Q: What does r2SCAN+rVV10 give for P63/mmc Ru(0001) on Fm-3m LiH(100), fit 2?
A: The shortest interfacial contact distance is 1.80 Å and the potential step due to the interface dipole is 3.81 eV.

Task: estimate the r2SCAN+rVV10 result for face-centered cubic Ag (111) deposited on antifluorite K2Te (111).
Answer: shortest interfacial contact distance 3.10 Å and potential step due to the interface dipole 2.54 eV

Q: What does r2SCAN+rVV10 give for cubic Laves phase NdPt2 (110) deposited on C-type Ho2O3 (110)?
A: The shortest interfacial contact distance is 2.27 Å and the potential step due to the interface dipole is 1.34 eV.

Task: estimate the r2SCAN+rVV10 result for hexagonal Ta5N6 (10-12) deposited on trigonal SrSb2O6 (10-11).
Answer: shortest interfacial contact distance 1.96 Å and potential step due to the interface dipole -0.808 eV